Calculated properties

1L-Ga₂O₃ (α-In₂Se₃ type), uniform P reversal with clamped lattice, initial state with the 4-coordinated metal below and the 6-coordinated metal above, s the all-atom path length by r2SCAN+rVV10 (remark: not checked against measurements) → energy with respect to the initial configuration at s = 1.87 Å 78.2 meV per 5-atom cell